First-principles data

formula  space group  system  theory  remark  Debye temperature from elastic constants [K]  expt.
B2AlSb3  C2221  -  PET-OMAD-S+D3(BJ) (machine-learned potential)  -  356.5  -
monoclinic ordered Ga0.2Al0.8P  Cm, monoclinic  -  PET-OMAD-S+D3(BJ) (machine-learned potential)  -  481.2  -
PdO2  I41/amd  -  MACE-MPA-0 (machine-learned potential)  -  387.1  -
orthorhombic GaIn3As3Sb  Pmm2, orthorhombic  -  MACE-MPA-0 (machine-learned potential)  -  213.1  -
orthorhombic HfVN2  Pmmn, orthorhombic  -  GGA-PBE  -  570.7  -
MnZn3  Pm-3m  -  WC  not the ground state  423.5  -
In3P2As  P3m1  -  PBE+D3(BJ)  -  269.0  -
rhombohedral ordered In0.2Sc0.8N  R-3m, rhombohedral  -  GGA-PBE  -  725.2  -
trigonal Hf2N2Se  P-3m1, trigonal  using the Hf2N2S cell parameters  GGA-PBEsol  -  419.0  -
CaZn3O4  Amm2  -  WC  -  297.8  -
monoclinic HfWZr2S8  C2/m, monoclinic  -  GFN1-xTB (tight binding)  -  187.0  -
monoclinic In2GaN3  Cm, monoclinic  -  GFN1-xTB (tight binding)  -  319.8  -
cubic LuH2  Fm-3m, cubic  using the LaH2 cell parameters  GGA-PBEsol  -  268.1  -
tetragonal MoTiN2  P4/mmm, tetragonal  -  rev-vdW-DF2  -  640.9  -
monoclinic K2LaAlTe4  C2/m, monoclinic  -  GGA-PBE  -  185.1  -
rhombohedral ordered Sn0.125Ge0.125Si0.75  R3m, rhombohedral  -  DFT-LDA  -  478.5  -
tetragonal InAl2Sb3  I-4m2, tetragonal  -  GGA-PBEsol  -  245.8  -
In  I4/mmm  -  PBE+D3(BJ)  -  89.31  Debye temperature 112 K (calorimetric, limit T to 0 K)
rhombohedral ordered Ga0.5Al0.5P  R3m, rhombohedral  -  GGA-PBE  -  473.1  -
hexagonal-diamond Ge  P63/mmc, hexagonal  2H diamond input geometry  PET-MAD-S 1.6 (machine-learned potential)  -  312.5  Ge (Fd-3m): Debye temperature 362 K (below 4 K)
Mg6SSe5  R3  -  r²SCAN  -  272.8  -
hexagonal NbP  P63/mmc, hexagonal  -  PET-MAD-S 1.6 (machine-learned potential)  -  547.0  -
ferrite (Fe)  -  -  GGA-PBE  -  471.8  Debye temperature 467 K (α, bcc)
SrCaHf2O6  Imm2  -  PBE+U  -  455.2  -